Calculated properties

PET-OMat-S (machine-learned potential) gives Mg₃Zn₃S₅Se [P3m1, no. 156] a volume per atom of 22.2 A^3/atom.